Li2GeTeO6 (space group R3) by r2SCAN → volume per atom 10.4 Å3/atom
PdUO4 (space group P-1), ISPIN = 1 by r2SCAN → volume per atom 14.4 Å3/atom